## AlB2-type ScZn₂, neutral Zn_{Sc} defect, supercell of 36 atoms
mBEEF results
density of states within about 0.4 eV of the Fermi level: 0.578 states/eV per atom

## TaCo₄Al₃ [I4/mmm, No. 139], (100) face, 6.1 Å thin film
PBEsol+DMFT results
largest lasting moment of a d shell in the paramagnet: 0.352 μB
largest instantaneous moment of a d shell: 1.426 μB
mass enhancement of the quasiparticles: 1.501

## In3Ga2AlSb6 [P2], neutral Al-on-Ga antisite, 24-atom cell
HSE06 results
calculated widest gap near the Fermi level: 0.701 eV
calculated gap between filled and empty levels: 0.701 eV

## InAl2GaBP5 [Cm]
HSE06 results
calculated band gap: 1.04 eV

## Sc₂GeTe [R-3m, No. 166]
mBEEF results
density of states within about 0.4 eV of the Fermi level: 0.172 states/eV per atom

## CoSe₂ [Fd-3m, No. 227], (001) face, 11.9 Å thin film
r2SCAN results
calculated band gap: 0.00 eV
experiment: bulk CoSe2 (phase not stated): band gap 0 eV (a metal, no gap)

## MgRh₂Zn₃ [P2₁/m, No. 11], (010) face, 4.0 Å thin film
r2SCAN results
remark: doubtful
density of states within about 0.2 eV of the Fermi level: 0.452 states/eV per atom

## Ti₅O₂ [C2/c, No. 15], (001) face, 5.4 Å thin film
r²SCAN+rVV10 results
work function: 3.20 eV

## Ta₂W₅Mo [Pbam, No. 55], neutral v_{Ta} defect, 32-atom cell, μi = μi(pure element)
rev-vdW-DF2 results
remark: doubtful: it includes the strain energy of another functional's geometry
formation energy: 4.97 eV

## In3GaAs4 [Amm2], B substituting for Ga, 1 in 4
r2SCAN results
substitution energy: 2.18 eV

## Pd₈AuIn₂ [Immm, No. 71], (001) face, 12.0 Å thin film
PET-OMat-S (machine-learned potential) results
surface energy: 1.31 J/m²

## Ba₂NiN₂ [I4/mmm, No. 139], (001) face, 18.9 Å thin film
HSE06 results
largest spin moment on one atom: 1.269 μB

## Al₂MoO₆ [P4₂/mnm, No. 136], (100) face, 9.0 Å thin film
MS1 results
remark: doubtful: it includes the strain energy of another functional's geometry
surface energy: 1.08 J/m²

## ScBi₂SbSe₆ [Cm, No. 8], 2D sheet, 1-layer slab
LDA results
hole mass (harmonic mean over directions): 0.663 m_e

## Pb₄Sn₂S₂Te₃Se [Amm2, No. 38]
LAK results
remark: doubtful: it includes the strain energy of another functional's geometry
energy of mixing from Pb2SnSSe2 and Pb2SnSTe2 in the I4/mmm structure: -7.063 meV/atom

## Au₂CuIn [I4/mmm, No. 139], (100) face, 6.3 Å thin film
LDA results
density of states within about 0.2 eV of the Fermi level: 0.324 states/eV per atom